Simulation summary

When strontium and niobium co-doped o-HfO<sub>2</sub> (Pbcn), dopant contents 6.25% Sr and 12.5% Nb of cation sites (cell and ions relaxed to zero stress, single Hf<sub>26</sub>Nb<sub>4</sub>Sr<sub>2</sub>O<sub>64</sub> SQS cell) is calculated with HSE06 on r2SCAN+rVV10 geometries (remark: not checked against measurements), the total energy relative to the ferroelectric orthorhombic phase (Pca21) is -25.7 meV per formula unit.

We ran harmonic transition-state theory on RPBE//rev-vdW-DF2 on the reaction HF* → F* + H* on Al-terminated Al3Ti(110) precovered with 15.0 F per nm² (1.4 nm² cell) (remark: the surface itself rearranges; the layer rearranges into a lower form than its reference; the layer has a lower arrangement that the search missed; the barrier may be too high, as the path starts above the reactants' lowest state; counts from the reactant's rearranged layer; the top may be too high, as its layer is in a higher form than the reactant's; may include a further rebuilding of the surface; a lower path, on which other bonds change too, may exist; the saddle is mainly another motion than the bond's breaking) and found that its log10(k<sub>f</sub>/s⁻¹) at 200 °C is -9.7, its log10(k<sub>f</sub>/s⁻¹) at 300 °C is -6.0 and its log10(k<sub>f</sub>/s⁻¹) at 400 °C is -3.5.

We ran PBEsol on the band of the Si-O stretch of OH bonded to Si (mixed with the bend of OH bonded to Si; motion of the slab's own bonds; the lower in wavenumber of 2 such; one mode per cell) at the reacting site after the step H2O(g) → OH* + H* (at the two atoms of one dimer (bare Si and bare Ge)) on Si(001)-(2×1) surface terminated with hydrogen except at the reaction site (cell area 2.4 nm²) (remark: not checked against measurements; the product may have lower forms; rough, from few k-points) and found that its total in-plane IR intensity per cell (both components added) is 1.1 km/mol.

When a bilayer of GaSe-type Ga2SeTe (Se-Ga-Ga-Te from the bottom) on GaSe-type Ga2SeTe (Te-Ga-Ga-Se from the bottom) sliding from AbbA BaaB to AbbA CbbC stacking (sites lettered from the bottom, anions in capitals) is calculated with rev-vdW-DF2 (remark: not checked against measurements; sensitive to the choice of valence shells), the interlayer binding energy (in AbbA CbbC stacking) is 15.94 meV/Å², the sliding barrier out of AbbA CbbC stacking is 26.32 meV per unit cell, the sliding barrier per area (out of AbbA CbbC stacking) is 1.952 meV/Å², the sliding barrier per unit cell out of AbbA BaaB stacking is 12.23 meV per unit cell and the peak interlayer shear stress (out of AbbA CbbC stacking) is 413 MPa.

We ran optB88-vdW//rev-vdW-DF2 on HCOOH* → HCOO* + H* on Ru(0001) at a precoverage of 1.3 COD per nm² (1.59 nm² cell, cod: 1,5-cyclooctadiene) (remark: not checked against measurements) and found that its reaction energy E<sub>rxn</sub>, non-interacting separate adsorbates is -1.14 eV.

When molybdenum atoms randomly occupying rhodium lattice sites in cubic Rh in Fm-3m, #225 (mean over directions with stationary atoms, 2.9 defects for every 100 sites of the host lattice) is calculated with PBEsol + Kubo-Greenwood, the ρ<sub>res</sub> is 6.1 μΩ·cm and the specific residual resistivity of the defects ρ<sub>0</sub>/c is 2.1 μΩ cm per % of sites.

When a coherently strained Zr film on bare cubic TaN(100) (1 monolayer) is calculated with r2SCAN+rVV10 (remark: depends on the slab's thickness, as the crystal is unstable; includes a change of the substrate itself; a soft, vacancy-free slab, unlike the real crystal), the abs(μ<sub>spin</sub>) per atom (Hirshfeld, top layer) is 0.38 μB.

We ran r2SCAN+rVV10 on Sr-doped polar orthorhombic Hf<sub>0.5</sub>Zr<sub>0.5</sub>O<sub>2</sub> (Pca2₁) with Sr on 3.12% of cation sites and charge-compensating vacancies on 1.56% of O sites (in-plane cell vectors of the polar phase's (111) plane scaled by -1% biaxial strain, own orientation of lowest energy, one special quasi-random Zr<sub>16</sub>Hf<sub>15</sub>SrO<sub>63</sub> cell) and found that its effective coordination of Sr atoms is 6.3, its d<sub>mean</sub>(Sr), bond length is 2.433 angstrom, its effective coordination of Hf atoms is 6.7, its d<sub>mean</sub>(Hf), bond length is 2.122 angstrom, its effective coordination of Zr atoms is 6.7 and its d<sub>mean</sub>(Zr), bond length is 2.137 angstrom.

We ran r2SCAN on vacancy-assisted Bi migration in hexagonal VN in P-6m2, #187 (substitutional on the N site, paired with V_N) (remark: not checked against measurements; a structure wasn't relaxed in its final electronic state) and found that its binding energy of the solute–vacancy pair (positive values mean binding) is 1.02 eV.

When Se diffusion along the Σ5 (210)[001] symmetric tilt grain boundary in fcc Ag is calculated with r2SCAN (remark: this method missed its lab check; may depend on the cell's width), the activation energy for migration of the Se interstitial or interstitialcy along [001] is 0.74 eV.

We ran HSE06//r2SCAN+rVV10 on the removal of one surface atom as NH3(g) on F/NH-terminated β-Si<sub>3</sub>N<sub>4</sub>(0001) (6.0 F/nm², 6.0 NH/nm²) after adsorption of 1.3 HF/nm² (1.50 nm² surface cell) (remark: not checked against measurements; a rebuilt layer, which a real surface needn't reach; an upper bound) and found that its ΔE<sub>rem</sub> (minimum over sites found, any ligands supplied by the surface) is 3.71 eV.

When a Zn atom (bonded to 1 H at 1.79 Å and 3 O at 1.90 to 2.04 Å; bonded to the added H; 1.7 Å into the amorphous InGaZnO4 from the interface) at an O vacancy with added 2 H (charge +2; 1.7 Å into the amorphous InGaZnO4 from the interface) in a stack of amorphous InGaZnO<sub>4</sub> with an amorphous Al<sub>2</sub>O<sub>3</sub> overlayer is calculated with PBEsol ΔSCF on HSE06 geometries (remark: atoms' shifts narrowly missed their lab check; one small model of the interface), the Zn 2p BE shift (reference: mean peak position inside the amorphous InGaZnO<sub>4</sub>, defect absent) is 1.07 eV, the initial-state Zn 2p CLS vs. the mean line of the defect-free a-InGaZnO<sub>4</sub> interior is 1.17 eV and the Zn 2p CLS, screening part (ref. mean line inside defect-free a-InGaZnO<sub>4</sub>) is -0.10 eV.

We ran binary-encounter-Bethe (BEB) theory on G0W0 levels//ωB97X-D3(BJ) on gaseous CuH2 (name: copper dihydride) (remark: not checked against measurements) and found that its 10 eV total electron ionisation (EI) cross-section is 0.0104 Å², its 12 eV total electron ionisation (EI) cross-section is 0.171 Å², its 15 eV total electron ionisation (EI) cross-section is 0.690 Å², its 20 eV total electron ionisation (EI) cross-section is 1.53 Å², its 30 eV total electron ionisation (EI) cross-section is 2.65 Å² and its 50 eV total electron ionisation (EI) cross-section is 3.72 Å².

We ran rev-vdW-DF2 on Zn(C<sub>2</sub>H<sub>5</sub>)<sub>2</sub> adsorbed on Ir(111) precovered with hexafluoroacetylacetonate at 1.9 per nm² (1.61 nm² cell, hfac: hexafluoroacetylacetonate) and found that its net charge of the adsorbed species by Bader analysis is 0.49 e, its adsorption-induced work function change is -0.64 eV and its maximum harmonic vibrational wavenumber of the adsorbate is 3026 cm-1.

We ran HISS on Ba<sub>Hf</sub>–V<sub>O</sub> in monoclinic HfO<sub>2</sub> in P2<sub>1</sub>/c, #14 (3-fold Hf-coordinated O site, mean distance 2.08 Å, total magnetic moment 0 μB for q = +2 and 1 μB for q = +1) (remark: one charge is never the lowest (negative U); one vibration describes it poorly; the carrier changes its orbital on the way; from an extrapolated curve; such barriers missed their lab check, and real ones can be far lower) and found that its classical e⁻ capture barrier (CCD curve crossing, q<sub>initial</sub> = +2) is 0.00 eV and its Marcus barrier for electron capture in charge state +2 is 0.06 eV.

We ran LAK ΔSCF on r2SCAN geometries on a Ga atom (neighbours O at 1.86, 1.89, 1.97 and 2.16 Å; H at 1.65 Å; nearest metal In at 2.90 Å; 1.65 Å from the defect) at an O vacancy holding two H (charge 0; as two H on metals; the missing O was bonded to 2 In and 2 Ga; nearest metals Ga at 2.2 Å, Ga at 2.2 Å, In at 2.3 Å, In at 2.8 Å and In at 3.4 Å) in amorphous In-Ga oxide (In:Ga = 1:1) (remark: not checked against measurements; a learned potential made the glass) and found that its E<sub>B</sub>(Ga 2p) − ⟨E<sub>B</sub>(Ga 2p, defect-free film)⟩ is -0.29 eV.

When heavily doped ZnSe (F-43m) with 3.12% substitution of Se by Br ([Br] = 6.9×10²⁰ cm⁻³) (neutral dopants on a regular lattice, r2SCAN cell of the dopant-free crystal, SOC off) is calculated with TASK on r2SCAN geometries (remark: not checked against measurements), the Fermi energy measured from the bottom of the conduction band for rigid filling of the undoped host bands with as many electrons is 1.035 eV and the DOS(E<sub>F</sub>) of the pristine host under equivalent rigid-band electron doping is 2.1e+21 per eV per cm³.

When substitutional Cl on the Si site at the Σ3 (112)[1-10] symmetric tilt grain boundary in CoSi<sub>2</sub> (fluorite structure) (areal solute density 1/1.04 nm⁻²) is calculated with RPBE (remark: not checked against measurements), the E<sub>seg</sub> at the most stable segregation site, relative to a substitutional site in bulk CoSi<sub>2</sub> (negative if bound) is -0.99 eV.

We ran r2SCAN on Sc,H-codoped monoclinic HfO<sub>2</sub> (P21/c) with Sc on 6.25% of cation sites and H on 3.12% of anion sites (cell and ions relaxed to zero stress, single Hf<sub>30</sub>Sc<sub>2</sub>O<sub>62</sub>H<sub>2</sub> SQS cell) (remark: not checked against measurements) and found that its total energy relative to the ferroelectric orthorhombic phase (Pca21) is -66.4 meV per formula unit.

We ran CCSD(T)//ωB97X-D3(BJ) on the gas-phase reaction TiI4 + HBr → TiBrI3 + HI (remark: the same calculation in ωB97M-V missed its lab check on transition metals' reaction enthalpies) and found that its molar reaction enthalpy Δ<sub>r</sub>H at T = 298 K is -6.3 kJ mol⁻¹.

We ran r2SCAN on an O atom (bonded to 3 In and 1 Ga; 2.95 Å from the defect) at interstitial H (charge +1; as a hydroxyl; nearest metals In at 2.3 Å, In at 2.5 Å, In at 2.8 Å, In at 2.8 Å and In at 2.8 Å) in a-In-Ga-O (cation ratio In:Ga = 2:1) (remark: such values missed their lab check; a learned potential made the glass) and found that its nuclear quadrupole coupling constant C_Q of ¹⁷O is 3.31 MHz and its quadrupolar asymmetry is 0.88.

When the reaction O-H* + SiH(NMe2)3 → O-SiH(NMe2)2* + HNMe2 (first ligand exchange) on chlorinated α-Al<sub>2</sub>O<sub>3</sub>(0001) with 5.1 terminal Cl/nm² and 5.1 bridging OH/nm² (1.37 nm² surface cell) is calculated with transition-state theory on ωB97M-V//r2SCAN+rVV10 (remark: r2SCAN+rVV10 missed its lab check on barriers), the log10[k(100 °C)/s⁻¹], starting from an intermediate is -23.4, the log10[k(200 °C)/s⁻¹], starting from an intermediate is -15.7, the log10[k(300 °C)/s⁻¹], starting from an intermediate is -10.6 and the log10[k(400 °C)/s⁻¹], starting from an intermediate is -7.0.

We ran HISS on B_Si + H near the SiO<sub>2</sub>/Si(001) interface (at a depth of 0.6 Å in the Si from interface 1) (remark: one site in one model; not checked against measurements) and found that its binding energy of H relative to a free H atom (positive if bound), charge state +1 before and after binding is 2.13 eV, its binding energy of H relative to a free H atom (positive if bound), charge state 0 before and after binding is 3.29 eV, its binding energy of H relative to a free H atom (positive if bound), charge state -1 before and after binding is 0.50 eV, its BE relative to gas-phase atomic H (E<sub>F</sub> − E<sub>V</sub> = 0 in Si, positive = favorable binding) is 3.29 eV, its dissociation energy to release a free H atom with the Fermi level at midgap of Si (positive if bound) is 3.29 eV and its E<sub>bind</sub> (isolated H atom reference, E<sub>F</sub> = E<sub>CBM</sub>(Si), > 0 if bound) is 2.86 eV.

We ran PBEsol ΔSCF on r2SCAN+rVV10 geometries on a C atom (in CH3; bonded to 3 H, and to 3 Ta of the surface) of the adsorbed product of the step GaMe3 → GaMe2* + Me* on bare Ta(110) surface (0.81 nm⁻² coverage) (remark: its lab check passed, but had no case like this; the product may have lower forms) and found that its E<sub>B</sub>(C 1s) (E<sub>F</sub> = 0, calibrated to one experimental line) is 284.32 eV.

When an In atom (with a share of the trapped electrons; neighbours O at 2.09, 2.14, 2.31 and 2.47 Å; nearest metal Ga at 2.91 Å; 2.96 Å from the defect) at interstitial H (charge -1; as a hydroxyl; nearest metals Ga at 2.4 Å, In at 2.4 Å, Ga at 2.5 Å, Zn at 2.6 Å and Ga at 2.7 Å) in amorphous In-Ga-Zn-O (In:Ga:Zn = 1:4:1) is calculated with LAK ΔSCF on r2SCAN geometries (remark: not checked against measurements; a learned potential made the glass; metals trap two of the electrons, and in HSE06 such forms are almost never as stable as charge +1; without the cell's charged background, about 0.2 eV higher per unit of positive charge), the E<sub>B</sub>(In 3d) − ⟨E<sub>B</sub>(In 3d, defect-free film)⟩ is -0.30 eV.

When the aqueous cleavage of the Si-Sb bond of SiH2(OH)-SbH2 (a cluster model of antimony-doped silicon) by HF with H3O⁺ (3 additional explicit water molecules, 1 M preassociated etchant, associative pathway) is calculated with PBE0-D3(BJ)/SMD//B3LYP-D4 (remark: this method missed its lab check), the effective activation Gibbs energy at 25 °C (maximum rise above the lowest preceding minimum, reactants included) is 79.4 kJ mol⁻¹ and the log₁₀(k<sub>TST</sub>/s⁻¹) per bond (25 °C, [preassociated etchant] = 1 M) is -1.1.

When the second transition state for Si–O bond cleavage in SiF<sub>3</sub>-OSiH<sub>3</sub> (SiO<sub>2</sub> cluster model) by H<sub>3</sub>PO<sub>4</sub> in aqueous solution (no further explicit waters, etchant at 1 mol/L, associative path; at this point: H transfer) is calculated with B3LYP-D4/C-PCM, the Si–O_LG distance (LG: leaving group) is 1.803 angstrom and the magnitude of the imaginary vibrational frequency is 719 cm-1.

We ran ωB97M-V/SMD//B3LYP-D4 on aqueous Cl<sub>2</sub> oxidation of Si–H in Si(OSiH<sub>3</sub>)<sub>3</sub>-H, a native-oxide-on-silicon cluster model (single-step oxidation in 1 M etchant, 3 extra water molecules treated explicitly) (remark: this method missed its lab check) and found that its relative Gibbs energy of the pre-reactive complex (25 °C, separated reactants as zero) is 39.9 kJ mol⁻¹, its Gibbs energy of the transition state relative to the separated reactants (Si-O forms, H-Cl forms, Si-H breaks, Cl-Cl breaks and H transfer, 25 °C) is 51.7 kJ/mol and its relative Gibbs energy of the post-reaction complex (25 °C, separated reactants as zero) is -296.0 kJ mol⁻¹.

When the reaction H2O(g) → O(surface) + H2(g) on Ge(111), with one Cl on each top Ge atom, after adsorbing 21.7 O per nm² (1.25 nm² cell) is calculated with RPBE//r2SCAN+rVV10 (remark: r2SCAN+rVV10 missed its lab check on metals; a rebuilt layer, which a real surface needn't reach), the mean energy of reaction for building up this coverage from zero is 0.31 eV.

When the initial complex formed between MoO<sub>2</sub>(CH<sub>3</sub>O)Cl and CH<sub>3</sub>OH in the gas phase before protolytic cleavage to MoO<sub>2</sub>(CH<sub>3</sub>O)<sub>2</sub> and HCl (2S+1 = 1) is calculated with ωB97X-D3(BJ), the molar entropy at 298 K and 1 bar referenced to the isolated reactants is -173.5 J/(mol K) and the total Hirshfeld charge of the reactant 1 fragment is -0.20 e.

We ran PBEsol on HSE06 geometries on N on O's site in ZrSiO4 in I41/amd (charge +2, spin 1/2, about C1 symmetry, nucleus: Zr with 7 O at 2.02 to 2.45 Å and 1 N at 2.21 Å, 2.21 Å from the atom with the most spin) (remark: a lower, rearranged state exists) and found that its e²qQ/h (⁹¹Zr) is -28.7 MHz and its local spin population from Voronoi analysis is -0.007 electrons.

We ran DD-r2SCAN on As<sub>Ga</sub> in zinc-blende GaP in F-43m, #216 (N↑ − N↓ equivalent to 0 μB at q = 0 and 1 μB at q = -1) (remark: the carrier changes its orbital on the way; from an extrapolated curve; such barriers missed their lab check, and real ones can be far lower) and found that its Marcus barrier for electron capture in charge state 0 is 0.05 eV.